First-principles data

## Ba$_2$PtAl$_2$(11$\bar{2}$0) slab (R$\bar{3}$m), 6.4 Å thick layer
DFT-PBEsol results
work function: 2.62 eV